compound, system, functional, result
β-gallium oxide, "complex of magnesium substituting for gallium and magnesium substituting for gallium, charge 0, spin 1, on the Ga site with 4 O at a mean 1.84 Å and the Ga site with 6 O at a mean 2.00 Å, about C1 symmetry", DD-PBE0 on HSE06 geometries, net spin on all the Ga atoms -0.04 electrons; net spin on all the Mg atoms -0.01 electrons; net spin on all the O atoms 2.05 electrons
wurtzite gallium nitride, "complex of scandium substituting for gallium and manganese substituting for gallium, net charge -1, electron spin 5/2, roughly Cs local symmetry", DD-PBE0 on HSE06 geometries, net spin on all the Ga atoms 0.12 electrons; net spin on all the Mn atoms 4.51 electrons; net spin on all the N atoms 0.35 electrons; net spin on all the Sc atoms 0.02 electrons